Calculated properties

Compound  Symmetry  Method  Result
FePb₂Sb  P-1  r²SCAN+rVV10  average volume per atom 27.5 Å3/atom
Ba₃CdZnSc₂As₂O₅  I-4m2  r2SCAN meta-GGA  formation energy per atom -2.52 eV/atom
KCuHfS3  Cmcm  r2SCAN meta-GGA  decomposition energy for release of solid S 1.73 eV per S atom; weight loss as sulfur in the first decomposition step 4.2 %
Pd₂SeS  P-4  r²SCAN+rVV10  magnetization M 0.00 μ_B/atom
Sr2CrTiO6  Fm-3m  r²SCAN+U  volumetric mass density 5.34 g/cc; ΔE vs. competing phases 16 meV atom⁻¹
Ta₂ON₂  Cmc2₁  r2SCAN meta-GGA  average volume per atom 11.4 Å3/atom
La₂Pd₃Pb₅  Cmc2₁  r2SCAN meta-GGA  K_0 74 GPa
NbRh3Bi12  R-3  r2SCAN meta-GGA  magnetization M 0.00 μ_B/atom
Na4MoSe5  P-1  r2SCAN meta-GGA  formation energy per atom -0.89 eV/atom
Hg2TeSe  Cmmm  r²SCAN+rVV10  formation energy per atom -0.14 eV/atom
AgGa₄P₃Se₂  Cmc2₁  r²SCAN+rVV10  average volume per atom 21.7 Å3/atom
BaGe₂NbN₅  P2₁2₁2₁  r2SCAN meta-GGA  volumetric mass density 5.13 g/cc; ΔE vs. competing phases 29 meV atom⁻¹; cohesive energy (E_coh) 5.15 eV/atom